Computed values

r2SCAN on r2SCAN+rVV10 geometries predicts that one Kr atom in amorphous Sc2O3 (at one cell's bottleneck, in a ring of 5 Sc and 5 O atoms, centred 1.99 Å from the nearest atom of the undisturbed glass, closest contact Kr to O 2.43 Å) (remark: not checked against measurements; a learned potential made the glass; bonds of the glass change; a lower path may be missing) has a permeation activation energy EP (maximum along the most favorable pathway through the glass, measured from the free gas) of 6.01 eV and a diffusion energy barrier ΔE_diff (top of the easiest pathway through the glass, with the lowest-energy site as zero) of 2.95 eV.